Within r²SCAN with a full core hole, an O atom (neighbours Ga at 1.85 Å (which has 4 O), Zn at 1.99 Å (4 O), In at 2.04 Å (5 O)) in underdense amorphous InGaZnO4 of density 4.75 g/cm³ (quenched sample no. 6, free of defects, convolved with a 1 eV broadening function, energies calibrated on the observed peak of ZnO) (remark: such values missed their lab check; a learned potential made the glass) is found to have a rising-edge energy at 0.25 Mb in the O K-edge absorption spectrum of 531.83 eV, an O K-edge XAS intensity-weighted average energy (IWAE, 528–548 eV) of 538.53 eV, an oxygen K-edge absorption peak energy (1st of 4 peaks) of 535.0 eV, an E_peak (O K-edge XAS, 2nd of 4 peaks) of 538.2 eV, an oxygen K-edge NEXAFS peak position (3rd peak out of 4) of 542.7 eV and an energy position of peak 4 of 4 in the O K-edge X-ray absorption near-edge structure of 545.5 eV.